Calculated properties

## Mn$_{2}$Cm$_{3}$Sb$_{3}$O$_{14}$ (R$\bar{3}$m, no. 166)
r2SCAN+U results
DOS effective mass m$_{d}$* of the conduction band: 0.22 m₀
effective density of states for electrons at T = 300 K: 2.7e+18 cm^-3
E(next same-spin CB) − E(lowest CB): 1.88 eV
separation between the spin-up and spin-down conduction band minima: 0.14 eV
hole effective mass: 9.9 m₀
m$_{dh}$*: 6.6 m₀